First-principles data

tetragonal Al2MnTa in P4/mmm, tetragonal, on the lattice of VMnAl2
functional: HSEsol
theoretical band gap: 0.00 eV

Ta6V2Au in Immm
functional: PET-OMAD-S (machine-learned potential)
bulk modulus: 191 GPa

NaFeAlH6 in P312, -0.75% biaxial strain in the (0001) plane
functional: PET-MAD-S 1.6 (machine-learned potential)
volume: 8.8 Å³ per atom

monoclinic Br4GePb in C2/m, monoclinic
functional: DFT-LDA
lowest optical phonon at the zone centre (negative if imaginary): 24.02 cm⁻¹

cubic Ca2O6SbSc in Fm-3m, cubic
functional: HSE06 hybrid DFT
theoretical band gap: 5.59 eV

tetragonal Pb4S3Se2Zn in I4/mmm, tetragonal
functional: MS-PBEl
remark: doubtful: it includes the strain energy of another functional's geometry
formation energy: -0.40 eV per atom

MgZnO2 in I-42d, +0.75% biaxial strain in the (001) plane
functional: LAK
mean electron effective mass: 0.31 electron masses

Ga2TeS in P3m1, P3m1 order with 17% unlike pairs
functional: HSE06+D3
density: 4.702 g/cm³
mean distance to the nearest neighbour: 2.465 Å
lattice constant a: 3.840 Å
lattice constant c: 33.09 Å